First-principles data

Within r2SCAN on r2SCAN+rVV10 geometries, the adsorbed product of the step N-Si(SiCl3)Cl2* + NH3 → N-Si(SiCl3)Cl(NH2)* + HCl (earlier: Si2Cl6 binds at N-H and loses Cl as HCl; SiCl3 = trichlorosilyl) on NH₂/NH-terminated β-Si₃N₄(0001) with 6.0 NH₂ nm⁻² and 6.0 NH nm⁻² (coverage 0.67 per nm²) (remark: the product may have lower forms) is found to have a shift of the vacuum level by the adsorbate (relative to the adsorbate-free surface) of 0.84 eV.
CH₃C(C)O on the Al-terminated (100) surface of RuAl was studied in RPBE//rev-vdW-DF2 (remark: the same calculation in rev-vdW-DF2 missed its lab check), where its formation energy (against CH4(g), H2O(g) and H2(g)) equals 3.36 eV.
Within HSE06, Pb₂Bi₂Te₅ in P-3m1 (r2SCAN structure) (remark: without dispersion, so weakly bound layers or chains may lie too far apart; its Fermi surface is small, so slight doping could change this greatly; it has a gap, or nearly one, in some functional, so may be no metal; this method found a gap on its coarse mesh, which may be false) is found to have a ballistic conductance per area (across the (0001) plane) of 0.00987 ×10¹⁵ S/m², a ballistic conductance per area (across the (10-10) plane) of 0.0180 ×10¹⁵ S/m², a ballistic conductance per area (across the (11-20) plane) of 0.0181 ×10¹⁵ S/m² and a ballistic conductance per area (across the (10-11) plane) of 0.0176 ×10¹⁵ S/m².
polar orthorhombic (Pca21) ZrO2 with Cr on 12.5% of the cation sites and compensating vacancies on 3.12% of the O sites (stress-free, one quasi-random Zr28Cr4O62 cell) was studied in LDA (remark: not checked against measurements), where its mean optical permittivity equals 5.83.
Within G₀W₀@r2SCAN + r2SCAN relaxation energies, Ir on Si's site in Si2ON2 in Cmc21 (remark: spin-orbit coupling matters here, and is left out; less sure for a partly filled d or f shell; a charge may not be stable; the carriers may be the host's own; the host's gap may be too narrow; not converged with the cell's size; not checked against measurements) is found to have a transition level above valence band (+2/+1) of 0.54 eV.
Within HSE06, Ir_Pt point defect in suspended monolayer 1T-PtSe₂ (remark: such sites, shapes and spins missed their lab check) is found to have a distance from the Ir atom to its nearest neighbour, Se (charge -1) of 2.49 Å and a Bader charge of the Ir atom (charge -1) of 0.26 e.
Within non-spin-polarized r2SCAN+rVV10//rev-vdW-DF2, the reaction CH₃CH₂CH₂CH* → CH₃CH₂CH₂C* + H* on CoSi(100) (remark: the same calculation in rev-vdW-DF2 missed its lab check; these minima needn't be the lowest) is found to have a forward barrier from the local minimum just before the transition state of 0.206 eV and a reverse barrier from the local minimum just after the transition state of 0.248 eV.
The reaction SiMe2(C2H4CF3)(NMe2) → C7H15F3NSi* + H* (by C-H scission; SiMe2(C2H4CF3)(NMe2) = (dimethylamino)dimethyl(3,3,3-trifluoropropyl)silane) on bare Ru(0001) (1.01 nm² cell) was studied in RPBE//r2SCAN+rVV10 (remark: not checked against measurements), where its reaction energy (from the separated reactants to the adsorbed products, with the surface annealed) equals 0.41 eV.
The etch step *IrCl3 + *Cl → IrCl4(g) (the Ir is an adatom, and takes Cl from the terrace) on Ir(111) with 5.9 Cl/nm² on the terrace (1.02 nm² cell) was studied in r2SCAN+rVV10 (remark: not checked against measurements), where its reaction energy (to the adsorbed products, before desorption) equals 0.45 eV and its reaction energy (to the adsorbed product in its lowest form found) equals -0.08 eV.
The band of the bend of SiH bonded to C and two Si (mixed with the C-Si stretch of SiH3 bonded to C; skeletal bend at C bonded to four Si; the higher in wavenumber of 2 such; one mode per cell) at the reacting site after the step SiH4(g) → SiH3* + H* (at the two atoms of one dimer (bare Si and bare C)) on bare silicon (001) surface with a 2×1 reconstruction (2.4 nm² cell) was studied in rev-vdW-DF2 (remark: the product may have lower forms), where its harmonic wavenumber equals 780 cm-1.
Al_Hf in the TiN(001)/m-HfO₂(010)/TiN(001) stack (3.3 Å from the electrode's outer plane at interface 1, in the monoclinic HfO2, at a site bonded to 7 O, 9.4×10¹³ per cm²) was studied in HSE06 (remark: one site in one model), where its number of Bader electrons that the electrode gains from the defect equals -0.51 and its Bader charge of the Al atom equals 2.58 e.
a single hafnium solute atom on a substitutional site 3.7 Å below the (110) surface of copper was studied in rev-vdW-DF2, where its height of Hf above the clean surface's top atoms equals -3.64 Å, its displacement of Hf from the lattice site equals 0.10 Å, its distance from Hf to the nearest Cu equals 2.60 Å, its Bader charge of Hf equals 1.37 e and its largest displacement of a host atom equals 0.20 Å.
Mn substituting for Si at the coincidence interface of C54 TiSi2(001) with Si-terminated 3C-SiC(111) (one solute atom per 0.59 nm², matched at 3:7 surface cells, rotated by 10.7°, SiC strained by 1.6% and 1%, with a the shortest axis and c the longest) was studied in r2SCAN (remark: not checked against measurements; an idealized interface, with no sites tried inside the SiC; includes a transfer of charge that parted faces wouldn't have), where its free-surface segregation energy from a substitutional site in bulk TiSi2 (negative if bound) (solute on the SiC fracture surface) equals -0.94 eV.
gaseous SiH2(NHtBu)2⁺ (doublet, cation of: bis(tert-butylamino)silane (BTBAS)) was studied in ωB97X-D3(BJ), where its zero-point energy equals 8.064 eV.
Within ωB97M-V//PBE0-D3(BJ), the gas-phase reaction PtHMe(cod) → Pt(cod) + CH4 (cod: 1,5-cyclooctadiene) (remark: not checked against measurements) is found to have a reaction enthalpy at 298 K of 168.1 kJ/mol, a Gibbs energy of reaction at 298 K and 1 bar of 123 kJ/mol, a Gibbs energy of reaction at 500 K and 1 bar of 94 kJ/mol and a Gibbs energy of reaction at 700 K and 1 bar of 66 kJ/mol.
An O atom (bonded to 1 In and 3 Zn at 1.92 to 2.38 Å) in InGaZnO₄ in a low-density amorphous state at 5.24 g/cm³ (defect-free, quenched sample 3) was studied in LAK on r2SCAN geometries (remark: such values missed their lab check; a learned potential made the glass; the sign means little, as η is near 1), where its quadrupole coupling C_Q of ¹⁷O equals 3.71 MHz.